- Sr3BiO3I3 in P21/m: DD-r2SCANH with spin-orbit coupling smallest vertical gap relative to the band gap Eg, both from DD-r2SCANH 0.15 eV
- ZrS2 in P-3m1: DD-r2SCANH with spin-orbit coupling smallest vertical gap relative to the band gap Eg, both from DD-r2SCANH 0.75 eV
- NaAlC4 in P42/nnm, tetragonal: DD-r2SCANH smallest vertical gap relative to the band gap Eg, both from DD-r2SCANH 0.49 eV
- LiSiBO4 in I-4, tetragonal: DD-r2SCANH smallest vertical gap relative to the band gap Eg, both from DD-r2SCANH 0.52 eV
- TeOF2 in Pnma, orthorhombic: DD-r2SCANH with spin-orbit coupling smallest vertical gap relative to the band gap Eg, both from DD-r2SCANH 0.00 eV
- orthorhombic CsAgCl2: DD-r2SCANH with spin-orbit coupling smallest vertical gap relative to the band gap Eg, both from DD-r2SCANH 0.44 eV
- Na3WO3F3 in R3, rhombohedral: DD-r2SCANH with spin-orbit coupling smallest vertical gap relative to the band gap Eg, both from DD-r2SCANH 0.15 eV
- CsKCdO2 in P21/c, monoclinic: DD-r2SCANH with spin-orbit coupling smallest vertical gap relative to the band gap Eg, both from DD-r2SCANH 0.00 eV
- alpha-LiNH2 in I-4, tetragonal: DD-r2SCANH smallest vertical gap relative to the band gap Eg, both from DD-r2SCANH 0.19 eV
- BaSrBiSbO6 in F-43m: DD-r2SCANH with spin-orbit coupling smallest vertical gap relative to the band gap Eg, both from DD-r2SCANH 1.32 eV
- Cs2LiPO4 in Cmc21, orthorhombic: DD-r2SCANH with spin-orbit coupling smallest vertical gap relative to the band gap Eg, both from DD-r2SCANH 0.01 eV
- orthorhombic LaTaO4: DD-r2SCANH with spin-orbit coupling smallest vertical gap relative to the band gap Eg, both from DD-r2SCANH 0.08 eV
- Cs2CaBr4 in I4/mmm, tetragonal: DD-r2SCANH with spin-orbit coupling smallest vertical gap relative to the band gap Eg, both from DD-r2SCANH 0.01 eV
- K2BeC4 in I-42d, tetragonal: DD-r2SCANH smallest vertical gap relative to the band gap Eg, both from DD-r2SCANH 0.00 eV
- CaTiN2 in P4/nmm, tetragonal: DD-r2SCANH smallest vertical gap relative to the band gap Eg, both from DD-r2SCANH 0.00 eV
- vacancy-ordered double perovskite K2PdCl6: DD-r2SCANH with spin-orbit coupling smallest vertical gap relative to the band gap Eg, both from DD-r2SCANH 0.05 eV